DFT results

free-standing HfO2 slab (parent phase: polar orthorhombic Pca21, orientation: (101), cation layers: 8), polar axis along c, 4 H2O adsorbed on each surface and 1 H⁺ transferred from the positive to the negative surface per 36 Å² cell by r²SCAN+rVV10 (remark: not checked against measurements) => polar displacement at the film centre normalised to bulk, projected on the bulk polarisation direction 106 %, in-plane cation–anion polar displacement magnitude δ∥ at the film center 0.205 Å, polar displacement of cations relative to anions at the film center, toward the positive surface 0.227 Å